Calculated properties

* monoclinic Ba₃Pd₄Bi₂ (space group #12): HSE06 hybrid DFT calculated band-gap energy (incl. SOC) 0.00 eV
* hexagonal CeCd₂ (space group #191): r2SCAN meta-GGA average Bader charge of Ce 1.14 e, average Bader charge of Cd -0.57 e
* Sr2RhPtAl4 (space group Amm2): r2SCAN meta-GGA average volume per atom 22.3 Å³ per atom
* Rb3KTl2Br6 (space group C2/m): r2SCAN+rVV10 shifted to the HSE06 gap static refractive index n(0) 1.79, electronic contribution to the dielectric constant 3.19, refractive index n (λ = 589 nm) 1.83, double refraction at long wavelengths 0.008, 589 nm birefringence 0.010, Abbe no. 24
* AmS2O9 (space group P-1): r2SCAN meta-GGA hole effective mass at 5° from [11̄1] 6.3 m_0, effective mass of holes at 22° to the b-axis 24 m_0
* tetragonal Sr₂Au₇Ga (space group #115): r2SCAN meta-GGA EFG tensor eigenvalue Vzz for Sr 4.10 ×10²¹ V/m², η of the EFG at Sr 0.27, magnitude of e²qQ/h at the Sr site 30.2 MHz, highest Sr NQR frequency 5.01 MHz, EFG tensor eigenvalue Vzz for Ga -3.32 ×10²¹ V/m², η of the EFG at Ga 0.00
* orthorhombic InGa₅ (space group #71): r2SCAN meta-GGA EFG tensor eigenvalue Vzz for In -7.50 ×10²¹ V/m², η of the EFG at In 0.26, magnitude of e²qQ/h at the In site 140 MHz, highest In NQR frequency 23.2 MHz
* orthorhombic BaSr₁₄Mg (space group #38): r2SCAN meta-GGA average Bader charge of Ba 0.51 e, average Bader charge of Sr 0.09 e, average Bader charge of Mg -1.77 e